Computed values

gaseous AlMe(OEt), name: ethoxo(methyl)aluminium by binary-encounter-Bethe (BEB) theory on G0W0 levels//ωB97X-D3(BJ) (remark: not checked against measurements) -> Maxwellian electron-impact ionization rate coefficient at Te = 2 eV 6.1e-16 m³/s, Maxwellian electron-impact ionization rate coefficient at Te = 3 eV 3.9e-15 m³/s, Maxwellian electron-impact ionization rate coefficient at Te = 5 eV 2.2e-14 m³/s, Maxwellian electron-impact ionization rate coefficient at Te = 10 eV 1.1e-13 m³/s